According to r2SCAN+rVV10, Mn$_2$TeS$_6$ [C2/m] has an effective hole mass along a direction tilted 2° from the normal to the a–b plane of 0.60 m_e, a b-axis hole effective mass of 1.7 m_e and a hole effective mass at 2 degrees from the crystallographic a direction of 3.0 m_e. According to r2SCAN+rVV10, Li$_3$SbSe$_4$ [I-42m] has a m$_n$* parallel to the (001) plane of 0.68 m_e and a m$_e$*[001] of 1.6 m_e. At the r2SCAN level, Ga$_2$Sc$_5$Te$_2$ [Cmce] shows a N_3d(E$_F$) of Sc in states/(eV·Sc atom) of 0.66, a N_4s(E$_F$) of Ga in states/(eV·Ga atom) of 0.004, a N_4p(E$_F$) of Ga in states/(eV·Ga atom) of 0.064, a N_5s(E$_F$) of Te in states/(eV·Te atom) of 0.005 and a N_5p(E$_F$) of Te in states/(eV·Te atom) of 0.035. According to r2SCAN, U2SbN2 [I4/mmm] has a color coordinate L* of 72, a CIE a* of -3, a b* value of 0.00 and a C*$_{ab}$ of 3.